Calculations on gaseous ZrF4(NCMe)⁻ (doublet, rearranged, anion of: (acetonitrile)tetrafluorozirconium) with ωB97X-D3(BJ) yield a minimum interatomic separation between Zr and F of 1.952 Å and an internuclear separation R(Zr–N) of 2.354 Å.